Simulation summary

1. In4B6O15 (space group R3, No. 146): r2SCAN meta-GGA shear modulus 36.8 GPa, Young's modulus E 94.5 GPa, Poisson's ratio ν 0.29, density 3.85 g/cc, bulk modulus (K) 62.4 GPa, universal anisotropy index A^U 2.2
2. La2FeCuN (space group P4/mmm): r2SCAN meta-GGA volume per atom 20.2 Å³ per atom
3. Cs2MnVBr6 (space group Fm-3m, No. 225): r2SCAN+U+rVV10 formation energy per atom -1.58 eV atom⁻¹
4. Cs2S (space group P63/mmc): r2SCAN+rVV10 mean Bader charge on cesium atoms 0.74 e, mean Bader charge on sulfur atoms -1.48 e
5. La2Pd4AgAs3 (space group P-4m2, No. 115): r2SCAN meta-GGA density of states at the Fermi energy 0.38 per eV per atom
6. CoSc2O4 (space group Fd-3m, No. 227): r2SCAN+U mean Bader charge on cobalt atoms 1.39 e, mean Bader charge on scandium atoms 2.07 e, mean Bader charge on oxygen atoms -1.38 e
7. Cu2NiO4 (space group I41/a, No. 88): r2SCAN+U shifted to the HSE06 gap refractive index extrapolated to infinite wavelength 3.06, ion-clamped dielectric constant 9.37, refractive index at 589 nm 4.15, Δn (long-wavelength limit) 0.393, optical birefringence at 589 nm 0.345, lowest photon energy with direct absorption coefficient α_dir ≥ 1 μm⁻¹ 2.03 eV
8. La2Rh2Zn (space group P4/mbm, No. 127): r2SCAN meta-GGA electric field gradient Vzz at Zn 5.06 ×10²¹ V/m², EFG asymmetry (Zn) 0.00, abs(CQ) for Zn 14.9 MHz, highest zero-field quadrupole resonance frequency of the Zn nuclei 4.48 MHz